NiRh3Pt4 (I4/mmm) was studied in DFT (r2SCAN), where its site moments (Ni) equals 1.07 μB and its site moments (Pt) equals 0.34 μB.
Within DFT (r2SCAN), SrPd4Pt (Cmmm) is found to have a width of hyperbolic range of 0.00 eV and a mean interband ε2 from 800 to 2500 nm of 38.
Within hybrid DFT (HSE06), C8H20N2O10 (P21/c) is found to have a computed band gap of 5.6 eV.
Within r2SCAN+rVV10, monoclinic Ba3Cu2Sb4 (C2/m, monoclinic) is found to have a shear modulus of 22.7 GPa, a Young's modulus of 57.6 GPa, a Poisson ratio of 0.27, a density of 6.02 g/cm³, a hydrostatic bulk modulus of 39.3 GPa and a universal anisotropy index of 0.39.
Within hybrid DFT (HSE06), trigonal InCrUO6 (P-31c, trigonal) is found to have a sizes of the largest moments within atomic spheres (Cr) of 2.45 μB.
ScNb2 (I4/mmm) was studied in DFT (r2SCAN), where its mean Bader charge (Sc) equals 1.31 e and its mean Bader charge (Nb) equals -0.65 e.
tetragonal NbIr8 (I4/mmm, tetragonal) was studied in DFT (r2SCAN), where its shear modulus equals 217 GPa, its Young's modulus equals 541 GPa, its Poisson ratio equals 0.25, its density equals 20.7 g/cm³, its hydrostatic bulk modulus equals 355 GPa and its universal anisotropy index equals 0.25.
monoclinic Rb2BiPuS4 (P2/m, monoclinic) was studied in hybrid DFT (HSE06), where its computed band gap equals 2.3 eV.
Within DFT (r2SCAN), tetragonal ZrPt5As (P4/mmm, tetragonal) is found to have a volume of 17 Å³ per atom.
Rb3PrAc2S6 (C2/m) was studied in r2SCAN+rVV10 (remark: 4f levels left out), where its computed band gap equals 2.9 eV.
orthorhombic BiCrO4 (Fddd, orthorhombic) was studied in r2SCAN+U, where its site moments (Cr) equals 0.83 μB.
Y2Ga9Sn (P4/mmm) was studied in DFT (r2SCAN) (remark: elastically unstable), where its elastic constant (C11) equals 95.2 GPa, its elastic constant (C12) equals 49.0 GPa, its elastic constant (C13) equals 49.8 GPa, its elastic constant (C33) equals 99.2 GPa, its elastic constant (C44) equals -23.8 GPa and its elastic constant (C66) equals 33.9 GPa.